First-principles data

crystal	system	method	remark	total energy of the corresponding bulk phase relative to the bulk m-phase (P21/c) [meV per cation]
(111) slab in vacuum with 4 cation layers cleaved from bulk cubic HfO2 (space group P-43m)	pristine surface, fixed symmetry	r2SCAN+rVV10	not checked against measurements	152.1
a free-standing (210) film of 3 cation layers cut from antipolar orthorhombic (Pbca) Hf0.5Zr0.5O2	indexed on a 10.0 × 5.2 × 5.1 Å cell, Hf and Zr in alternate planes, bare	one-shot HSE06 on r2SCAN+rVV10 orbitals and geometries	not checked against measurements	55.1
isolated slab with 3 metal-atom layers built from bulk ferroelectric Pca21 ZrO2 in the (111) orientation	polar c axis, coverage of 4 H2O per 46 Å² on each face	LDA on r2SCAN+rVV10 geometries	not checked against measurements	40.1